First-principles data

Compound & Space group & Case & Theory & Volume [Å³ per atom] \\
\hline
Al$_4$AsSb$_3$ & P$\bar{4}$m2 & -2% uniaxial strain along [100] & PBEsol & 27.4 \\